Computed values

Formula; Case; Theory; Remark; ΔE_rxn per additional molecule for a coverage change from 3.11 to 4.66 nm⁻² (exothermic if negative) [eV]
bare SnO2(110) in the rutile structure; ordered monolayer of the phosphonic acid C11H25O3P (R-PO(OH)2 → RPO3H* + H*, R = undecyl, H* on a surface anion); rev-vdW-DF2; "not checked against measurements; sensitive to the slab's thickness; a small difference, which magnifies errors; at one density or more, not every molecule is bonded to the surface; at one density or more, a proton has passed between the heads, so the equation gives their average form"; -2.0